First-principles data

formula; system; theory; remark; oxygen-17 quadrupolar coupling C_Q [MHz]
amorphous Ga-Zn oxide (Ga:Zn = 5:1); O atom (bonded to 3 Ga at 1.83 to 1.91 Å), defect-free, quenched sample 5; HSE06 on r²SCAN geometries; "such values missed their lab check; a learned potential made the glass"; 5.72